Task: estimate the HISS result for hydrogen interstitial in melt-quenched amorphous InGaZnO<sub>4</sub> (270 K/ps) (168-atom model no. 5, E<sub>F</sub> = E<sub>CBM</sub>, chemical potential from ½H<sub>2</sub>) (remark: a learned potential made the glass; not checked against measurements).
Answer: formation energy at the most stable site (charge +1) -0.67 eV and formation energy at the most stable site (charge -1, counting only the hydride at -1) -0.28 eV